Crystal, System, Functional, Remark, "Base-10 logarithm of the equilibrium fractional coverage of the intact adsorbate at 250 °C, without reactions"
"bare NiSi(010), in the setting Pnma, whose b is the shortest axis", "MoO2Cl2 adsorbed, 1.13 nm² cell, gas at 10 Pa", transition-state theory on r2SCAN+rVV10, not checked against measurements; a structure isn't fully relaxed; includes a rearrangement of the surface; the adsorbed molecule has a nearly broken bond; the slab has a lower form, 0.0
clean TiN (100) facet, "dicarbonyl(methylcyclopentadienyl)(nitrosyl)molybdenum adsorbed on a full inhibitor layer of butanethiol (bound by BuSH → C4H9S* + ½ H2; 5.6 per nm²), surface cell area 1.78 nm², p = 10 Pa", transition-state theory on rev-vdW-DF2//r2SCAN+rVV10, not checked against measurements; the reference layer relaxed to a lower form; with estimated vibrations, -11.2
"amorphous SiO₂ after drying, with exposed, strained Si and a free OH coverage of 1.4 per nm²", "tricarbonyl(trimethylenemethane)ruthenium adsorbed on a full inhibitor layer of butanethiol (bound by BuSH → C4H9S* + H*; 0.7 per nm²), surface cell area 1.45 nm², p = 10 Pa", transition-state theory on optB88-vdW//r2SCAN+rVV10, not checked against measurements; one patch of a glass that a learned potential made; the slab has a lower form; with estimated vibrations, -6.2
(2×1)-O/Mo(110) with 1/2 ML of O at 3-fold sites, "tricarbonyl(trimethylenemethane)ruthenium adsorbed on a full inhibitor layer of aniline (bound by aniline → C6H6N* + ½ H2; 3.9 per nm²), surface cell area 1.82 nm², p = 10 Pa", transition-state theory on rev-vdW-DF2//r2SCAN+rVV10, not checked against measurements; with estimated vibrations, -10.9